Computed values

reaction RhCp(CO)2(g) + 5 NH3(g) → Rh(s) + 5 HCN(g) + 2 CO(g) + 15/2 H2(g); CCSD(T) with measured sublimation enthalpies; heat of reaction at 298 K (ΔH) 8.52 eV
the reaction Ir(Me-amd)(CO)2(g) + SiH3CH3(g) → IrSi(s) + 3/2 CH3CHNCH3(g) + 1/2 CH2NH(g) + 2 CO(g) + 3/2 H2(g), Me-amd: N,N'-dimethylacetamidinate; ωB97M(2) with measured sublimation enthalpies and rev-vdW-DF2's formation energy of the solid (remark: the same calculation in ωB97M-V missed its lab check); heat of reaction at 298 K (ΔH) 1.04 eV
the reaction Co(CH2CHCH2)(CO)3(g) + 2/3 Si3H8(g) → CoSi2(s) + CH3CHCH2(g) + 3 CO(g) + 13/6 H2(g); ωB97M(2) with measured sublimation enthalpies and rev-vdW-DF2's formation energy of the solid (remark: the same calculation in ωB97M-V missed its lab check); heat of reaction at 298 K (ΔH) 1.32 eV
reaction 3 IrCp(CO)2(g) + 5/2 Si2H6(g) → Ir3Si5(s) + 3 CpH(g) + 6 CO(g) + 6 H2(g); ωB97M-V with measured sublimation enthalpies and rev-vdW-DF2's formation energy of the solid (remark: this method missed its lab check); heat of reaction at 298 K (ΔH) -3.91 eV
the reaction Ru(Me-amd)2(CO)2(g) → Ru(s) + 1/2 C2H4(g) + 4 HCN(g) + 2 CO(g) + 3 CH4(g), Me-amd: N,N'-dimethylacetamidinate; CCSD(T) with measured sublimation enthalpies; heat of reaction at 298 K (ΔH) 3.77 eV
reaction Ru(C6H6)(chd)(g) + Al(CH3)3(g) → RuAl(s) + chd(g) + 25/21 C6H6(g) + 3/14 H2(g) + 13/7 CH4(g), chd: 1,3-cyclohexadiene; ωB97M(2) with measured sublimation enthalpies and rev-vdW-DF2's formation energy of the solid (remark: the same calculation in ωB97M-V missed its lab check); heat of reaction at 298 K (ΔH) -2.10 eV
reaction Ti(N(CH3)2)4(g) + 3 SiH3Cl(g) → TiSi2(s) + SiHCl3(g) + 4 CH3NCH2(g) + 6 H2(g); ωB97M-V with measured sublimation enthalpies and rev-vdW-DF2's formation energy of the solid (remark: this method missed its lab check); heat of reaction at 298 K (ΔH) 3.19 eV
the reaction MoH2Cp2(g) + 5 SiH2Cl2(g) → MoSi2(s) + 3 SiCl2(g) + 5 C2H2(g) + 4 H2(g) + 4 HCl(g); ωB97M-V with measured sublimation enthalpies and rev-vdW-DF2's formation energy of the solid (remark: this method missed its lab check); heat of reaction at 298 K (ΔH) 14.99 eV
reaction TiBr4(g) + 13/3 Al(CH3)3(g) + 13/2 H2(g) → Al3Ti(s) + 4/3 AlBr3(g) + 13 CH4(g); CCSD(T) with measured sublimation enthalpies and rev-vdW-DF2's formation energy of the solid; heat of reaction at 298 K (ΔH) -9.02 eV
the reaction CoH(PF3)4(g) + 3/2 SiH3Cl(g) → CoSi(s) + 1/2 SiHCl3(g) + 4 PF3(g) + 5/2 H2(g); ωB97M(2) with measured sublimation enthalpies and rev-vdW-DF2's formation energy of the solid (remark: the same calculation in ωB97M-V missed its lab check); heat of reaction at 298 K (ΔH) 2.61 eV
overall reaction W(C6H6)2 (g) + 2SiHCl3 (g) + 2H2 (g) → WSi2 (s) + 2C6H6 (g) + 6HCl (g); ωB97M(2) with measured sublimation enthalpies and rev-vdW-DF2's formation energy of the solid (remark: the same calculation in ωB97M-V missed its lab check); heat of reaction at 298 K (ΔH) 1.75 eV
reaction Pt(CH3)3Cp(g) + 1/2 Si2H6(g) → PtSi(s) + CpH(g) + 3/2 C2H4(g) + 5/2 H2(g); CCSD(T) with measured sublimation enthalpies and rev-vdW-DF2's formation energy of the solid; heat of reaction at 298 K (ΔH) -1.84 eV
reaction 2 Ir(CH2CHCH2)(CO)3(g) + 9 Al(CH3)3(g) → Ir2Al9(s) + 33/2 C2H2(g) + 6 CO(g) + 29 H2(g); CCSD(T) with measured sublimation enthalpies and rev-vdW-DF2's formation energy of the solid; heat of reaction at 298 K (ΔH) 40.18 eV
the reaction Nb(CH3O)5(g) + 2 SiH3CH3(g) → NbSi2(s) + 5 HCHO(g) + 9/2 H2(g) + 2 CH4(g); ωB97M(2) with measured sublimation enthalpies and rev-vdW-DF2's formation energy of the solid (remark: the same calculation in ωB97M-V missed its lab check); heat of reaction at 298 K (ΔH) 5.40 eV
reaction Ni(iPr-dad)2(g) + 1/3 Si3H8(g) → NiSi(s) + 10/3 CH3CHCH2(g) + 2 CH3CN(g) + 2 HCN(g) + 10/3 H2(g), iPr-dad: 1,4-diisopropyl-1,4-diazabutadiene; ωB97M-V with measured sublimation enthalpies and rev-vdW-DF2's formation energy of the solid (remark: this method missed its lab check); heat of reaction at 298 K (ΔH) 3.60 eV
reaction 3 Rh(Me-amd)(CO)2(g) + 4/3 Si3H8(g) → Rh3Si4(s) + 3/2 CH3CHNCH3(g) + 3/2 CH3NCCH2(g) + 3 HCN(g) + 6 CO(g) + 25/3 H2(g), Me-amd: N,N'-dimethylacetamidinate; ωB97M-V with measured sublimation enthalpies and rev-vdW-DF2's formation energy of the solid (remark: this method missed its lab check); heat of reaction at 298 K (ΔH) 0.72 eV
reaction 31 NiCp2(g) + 6 Si2Cl6(g) + 49 H2(g) → Ni31Si12(s) + 62 CpH(g) + 36 HCl(g); CCSD(T) with measured sublimation enthalpies and rev-vdW-DF2's formation energy of the solid; heat of reaction at 298 K (ΔH) -0.39 eV
reaction Ti(N(CH3)2)2Cl2(g) + 3/2 [AlI3]2(g) + 7/2 H2(g) → TiAl(s) + 2 AlCl(g) + 2 CH3NCH2(g) + 9 HI(g); ωB97M-V with measured sublimation enthalpies and rev-vdW-DF2's formation energy of the solid (remark: this method missed its lab check); heat of reaction at 298 K (ΔH) 14.81 eV
reaction MoF5(g) + 5/2 chd(g) → Mo(s) + 5/2 C6H6(g) + 5 HF(g), chd: 1,3-cyclohexadiene; ωB97M-V with measured sublimation enthalpies (remark: this method missed its lab check); heat of reaction at 298 K (ΔH) -1.22 eV
reaction 2 RuCp2(g) + 3 SiHCl3(g) + 13 H2(g) → Ru2Si3(s) + 10 C2H4(g) + 9 HCl(g); CCSD(T) with measured sublimation enthalpies and rev-vdW-DF2's formation energy of the solid; heat of reaction at 298 K (ΔH) 3.99 eV
the reaction Ir(acac)(CO)2(g) + 3 (CH3)2NNH2(g) → Ir(s) + 3 CH3NCH2(g) + 3 HCN(g) + 4 CO(g) + 13/2 H2(g), acac: acetylacetonate; CCSD(T) with measured sublimation enthalpies; heat of reaction at 298 K (ΔH) 6.39 eV
the reaction Rh(CH2CHCH2)3(g) + Al(CH3)3(g) + 7/3 H2(g) → RhAl(s) + 29/9 CH3CHCH2(g) + 7/3 CH4(g); ωB97M-V with measured sublimation enthalpies and rev-vdW-DF2's formation energy of the solid (remark: this method missed its lab check); heat of reaction at 298 K (ΔH) -5.75 eV
the reaction Cu(P(CH3)3)(acac)(g) + 3/2 [AlCl3]2(g) + 7/2 H2(g) → CuAl2(s) + Al(acac)Cl2(g) + P(CH3)3(g) + 7 HCl(g), acac: acetylacetonate; ωB97M(2) with measured sublimation enthalpies and rev-vdW-DF2's formation energy of the solid (remark: the same calculation in ωB97M-V missed its lab check); heat of reaction at 298 K (ΔH) 6.46 eV
reaction RuCp2(g) + 1/2 Si2H6(g) → RuSi(s) + 2 CpH(g) + 1/2 H2(g); CCSD(T) with measured sublimation enthalpies and rev-vdW-DF2's formation energy of the solid; heat of reaction at 298 K (ΔH) -1.07 eV
reaction 8 Al(CH3CH(CH2)CH3)3(g) + 1/2 [Ta(CH3O)5]2(g) → Al3Ta(s) + 5 Al(CH3CH(CH2)CH3)2(CH3O)(g) + 14 CH3C(CH2)CH3(g) + 7 H2(g); ωB97M-V with measured sublimation enthalpies and rev-vdW-DF2's formation energy of the solid (remark: this method missed its lab check); heat of reaction at 298 K (ΔH) 8.43 eV
reaction 2 Ni(dmap)2(g) + 2 SiCl4(g) → Ni2Si(s) + 2 CH3N(CH3)CH2C(CH3)O(g) + 2 CH3NCH2(g) + SiCl2(g) + 3 C2H2(g) + 6 HCl(g) + 2 H2O(g), dmap: 1-dimethylamino-2-propoxide; CCSD(T) with measured sublimation enthalpies and rev-vdW-DF2's formation energy of the solid; heat of reaction at 298 K (ΔH) 14.74 eV
reaction Al(CH3)3(g) + 1/2 [NiCl2]2(g) → Ni(s) + Al(CH3)Cl2(g) + 2 CH3(g); ωB97M(2) with measured sublimation enthalpies (remark: the same calculation in ωB97M-V missed its lab check); heat of reaction at 298 K (ΔH) 0.89 eV
reaction 3 NiCp(NO)(g) + AlCl3(g) + 21/2 H2(g) → Ni3Al(s) + 3 CpH(g) + 3 HCl(g) + 3 NH3(g) + 3 H2O(g); ωB97M(2) with measured sublimation enthalpies and rev-vdW-DF2's formation energy of the solid (remark: the same calculation in ωB97M-V missed its lab check); heat of reaction at 298 K (ΔH) -6.64 eV
reaction 5 Rh(acac)(CO)2(g) + 3 SiHCl3(g) + 11/2 H2(g) → Rh5Si3(s) + 5 CH3CCH(g) + 5 CH2CO(g) + 10 CO(g) + 9 HCl(g) + 5 H2O(g), acac: acetylacetonate; CCSD(T) with measured sublimation enthalpies and rev-vdW-DF2's formation energy of the solid; heat of reaction at 298 K (ΔH) 16.88 eV
reaction 5 Al(C2H5)3(g) + TaF5(g) → Ta(s) + 5 Al(C2H5)2F(g) + 5/2 C2H4(g) + 5/2 C2H6(g); ωB97M-V with measured sublimation enthalpies (remark: this method missed its lab check); heat of reaction at 298 K (ΔH) -1.80 eV
reaction Pt(CH2CHCH2)2(g) + H2(g) → Pt(s) + 2 CH3CHCH2(g); ωB97M(2) with measured sublimation enthalpies (remark: the same calculation in ωB97M-V missed its lab check); heat of reaction at 298 K (ΔH) -1.83 eV
reaction CoCl2(g) + CH3OH(g) → Co(s) + HCHO(g) + 2 HCl(g); ωB97M-V with measured sublimation enthalpies (remark: this method missed its lab check); heat of reaction at 298 K (ΔH) 0.05 eV